We ran r2SCAN+rVV10 on Mo2Se5TeZr [P3m1] (same cell size and shape as Hf2ZrSe5Te) and found that its average distance from each atom to its closest neighbor is 2.664 angstrom and its mean distance d_avg of the 6 nearest atoms from the Mo site is 2.665 angstrom.
We ran DFT-PBEsol on Co3Ti [Pm-3m] (same cell size and shape as ZrCo3) and found that its average distance from each atom to its closest neighbor is 2.606 angstrom and its mean distance d_avg of the 12 nearest atoms from the Ti site is 2.606 angstrom.
We ran DFT-PBEsol on Mn6S3SeTe2 [Cm] (same cell size and shape as Zn6S3SeTe2) (remark: doubtful: the cells may differ in a second way, such as a distortion that only some of them made, so their differences needn't come from the stated change) and found that its average distance from each atom to its closest neighbor is 2.386 angstrom.
We ran DFT-r2SCAN on Co3Nb2NiSi6 [R3m] (same cell size and shape as V2Co3NiSi6) and found that its average distance from each atom to its closest neighbor is 2.259 angstrom and its mean distance d_avg of the 10 nearest atoms from the Nb site is 2.677 angstrom.
We ran DFT-r2SCAN on ordered PdGe0.5Si0.5 [P21] (same cell size and shape as Ni2GeSi) and found that its average distance from each atom to its closest neighbor is 2.408 angstrom and its mean distance d_avg of the 13 nearest atoms from the Pd site is 2.623 angstrom.
When MgPd4Ti [Cmmm] (same cell size and shape as MgTiAu4) is calculated with DFT-r2SCAN, the average distance from each atom to its closest neighbor is 2.781 angstrom and the mean distance d_avg of the 10 nearest atoms from the Pd site is 2.844 angstrom.
We ran DFT-r2SCAN on Ag3Sn [Fm-3m] (same cell size and shape as Pd3Sn) and found that its average distance from each atom to its closest neighbor is 2.758 angstrom and its mean distance d_avg of the 8 nearest atoms from the Ag site is 2.758 angstrom.
When Cd2MgTe3 [Cc] (uniaxial ε_[010] = +1%, ε⊥ = 0) is calculated with DFT-HSE06, the average distance from each atom to its closest neighbor is 2.819 angstrom, the d_min(Cd–first shell) is 2.847 angstrom and the distance from cadmium to the furthest atom in its first coordination sphere is 2.856 angstrom.
We ran DFT-r2SCAN on C6VZr5 [C2/m] (same cell size and shape as HfZr5C6) and found that its average distance from each atom to its closest neighbor is 2.307 angstrom and its mean distance d_avg of the 6 nearest atoms from the V site is 2.279 angstrom.
We ran DFT-PBEsol on As3Ga5NSb [Cm] (same cell size and shape as In5NAs3Sb) (remark: doubtful: a control may not isolate what it is meant to, or may not be quite as described) and found that its average distance from each atom to its closest neighbor is 2.430 angstrom and its mean first-shell distance at the Ga site is 2.601 angstrom.
We ran DFT-HSE06 on Se2Si [P21/c] (uniaxial ε_[010] = -3%, ε⊥ = 0) and found that its average distance from each atom to its closest neighbor is 2.278 angstrom, its d_min(Se–first shell) is 2.273 angstrom and its distance from selenium to the furthest atom in its first coordination sphere is 2.292 angstrom.
We ran DFT-r2SCAN on AlInN3Sc [P3m1] (uniaxial ε_[0001] = +2.4%, ε⊥ = 0) and found that its average distance from each atom to its closest neighbor is 2.029 angstrom, its d_min(In–first shell) is 2.124 angstrom and its distance from indium to the furthest atom in its first coordination sphere is 2.240 angstrom.
We ran DFT-HSE06 on SnSr3Te4 [Pmm2] (uniaxial ε_[001] = +2%, ε⊥ = 0) and found that its average distance from each atom to its closest neighbor is 3.248 angstrom, its d_min(Sn–first shell) is 3.064 angstrom and its distance from tin to the furthest atom in its first coordination sphere is 3.670 angstrom.
We ran DFT-r2SCAN on Cd2Pb [Fm-3m] (same cell size and shape as Mg2Pb) and found that its average distance from each atom to its closest neighbor is 2.955 angstrom and its mean distance d_avg of the 4 nearest atoms from the Cd site is 2.955 angstrom.
When O5PdRaSr2 [Immm] (uniaxial ε_[010] = +1.6%, ε⊥ = 0) is calculated with DFT-r2SCAN, the average distance from each atom to its closest neighbor is 2.244 angstrom, the d_min(Ra–first shell) is 2.998 angstrom and the distance from radium to the furthest atom in its first coordination sphere is 3.065 angstrom.
When ordered GaSb0.5P0.5 [Pmc21] (same cell size and shape as Ga2AsP) is calculated with DFT-HSE06, the average distance from each atom to its closest neighbor is 2.354 angstrom and the mean distance d_avg of the 4 nearest atoms from the Sb site is 2.529 angstrom.
We ran DFT-r2SCAN on C3SiTi8 [R-3m] (under biaxial strain of +2.4% in the (10-10) plane, other dimensions fixed) and found that its average distance from each atom to its closest neighbor is 2.144 angstrom, its d_min(C–first shell) is 2.103 angstrom and its distance from carbon to the furthest atom in its first coordination sphere is 2.178 angstrom.
When Co3GeRuSi3 [R3] (under biaxial strain of -3% in the (0001) plane, other dimensions fixed) is calculated with DFT-PBEsol, the average distance from each atom to its closest neighbor is 2.292 angstrom, the d_min(Co–first shell) is 2.280 angstrom and the distance from cobalt to the furthest atom in its first coordination sphere is 2.827 angstrom.
When CrMnO6Ti [P312] (sheared by +1.2% between the [0001] and [1-100] axes) is calculated with DFT-r2SCAN (remark: not the ground state; doubtful: the cells may differ in a second way, such as a distortion that only some of them made, so their differences needn't come from the stated change), the average distance from each atom to its closest neighbor is 1.875 angstrom, the d_min(Ti–first shell) is 1.920 angstrom and the distance from titanium to the furthest atom in its first coordination sphere is 2.081 angstrom.
We ran DFT-r2SCAN on FeInMn6O2 [Fm-3m] (under biaxial strain of -3.6% in the (001) plane, other dimensions fixed) and found that its average distance from each atom to its closest neighbor is 2.154 angstrom, its d_min(In–first shell) is 2.794 angstrom and its distance from indium to the furthest atom in its first coordination sphere is 2.847 angstrom.
When ordered Cd0.6Zn0.4Se0.4Te0.6 [R3m] (sheared by +2.25% between the [1-100] and [0001] axes) is calculated with DFT-r2SCAN, the average distance from each atom to its closest neighbor is 2.629 angstrom, the d_min(Zn–first shell) is 2.451 angstrom and the distance from zinc to the furthest atom in its first coordination sphere is 2.680 angstrom.
We ran r2SCAN+rVV10 on h-BN [P63/mmc] (uniaxial ε_[1-100] = -3.6%, ε⊥ = 0) and found that its average distance from each atom to its closest neighbor is 1.405 angstrom, its d_min(N–first shell) is 1.405 angstrom and its distance from nitrogen to the furthest atom in its first coordination sphere is 1.425 angstrom.
We ran DFT-r2SCAN on AlMo4TiW2 [R3m] (uniaxial ε_[0001] = +2%, ε⊥ = 0) and found that its average distance from each atom to its closest neighbor is 2.717 angstrom, its d_min(Mo–first shell) is 2.691 angstrom and its distance from molybdenum to the furthest atom in its first coordination sphere is 3.211 angstrom.
When Cu2LuSi [Cmcm] (same cell size and shape as YCu2Si) is calculated with DFT-r2SCAN, the average distance from each atom to its closest neighbor is 2.574 angstrom and the mean distance d_avg of the 17 nearest atoms from the Lu site is 3.146 angstrom.
We ran DFT-r2SCAN on AlPt2Sc2 [Immm] (same cell size and shape as Sc2Co2Al) and found that its average distance from each atom to its closest neighbor is 2.504 angstrom and its mean distance d_avg of the 10 nearest atoms from the Pt site is 2.647 angstrom.
We ran DFT-r2SCAN on AlGa2LuNi4 [R-3m] (under biaxial strain of +1% in the (10-10) plane, other dimensions fixed) and found that its average distance from each atom to its closest neighbor is 2.431 angstrom, its d_min(Ga–first shell) is 2.385 angstrom and its distance from gallium to the furthest atom in its first coordination sphere is 3.154 angstrom.
When Sc3CuSiS7 [P63] (+1.12% shear strain between [1-100] and [11-20]) is calculated with DFT-r2SCAN, the average distance from each atom to its closest neighbor is 2.249 angstrom, the d_min(Cu–first shell) is 2.174 angstrom and the distance from copper to the furthest atom in its first coordination sphere is 2.178 angstrom.
When S8SnVW2 [Imm2] (under biaxial strain of -2.25% in the (010) plane, other dimensions fixed) is calculated with r2SCAN+D3(BJ), the average distance from each atom to its closest neighbor is 2.401 angstrom, the d_min(S–first shell) is 2.359 angstrom and the distance from sulfur to the furthest atom in its first coordination sphere is 2.509 angstrom.
When ordered V3Al0.5Ga0.5 [P-4m2] (under biaxial strain of -1.5% in the (001) plane, other dimensions fixed) is calculated with DFT-PBEsol, the average distance from each atom to its closest neighbor is 2.397 angstrom, the d_min(V–first shell) is 2.301 angstrom and the distance from vanadium to the furthest atom in its first coordination sphere is 2.891 angstrom.
When S3Sn2Te3Ti [P3m1] is calculated with r2SCAN+rVV10 (remark: doubtful: two programs disagree under rev-vdW-DF2), the average distance from each atom to its closest neighbor is 2.692 angstrom, the lattice parameter a is 3.788 angstrom and the lattice constant c is 19.12 angstrom.
When As3SbTe6 [P21/m] (under biaxial strain of +3.6% in the (001) plane, other dimensions fixed) is calculated with DFT-HSE06, the average distance from each atom to its closest neighbor is 2.716 angstrom, the d_min(Te–first shell) is 2.590 angstrom and the distance from tellurium to the furthest atom in its first coordination sphere is 3.649 angstrom.
We ran DFT-HSE06 on SnCd3SeTe3 [Amm2] (+4.5% shear strain between [100] and [010]) and found that its average distance from each atom to its closest neighbor is 2.809 angstrom, its d_min(Cd–first shell) is 2.696 angstrom and its distance from cadmium to the furthest atom in its first coordination sphere is 2.988 angstrom.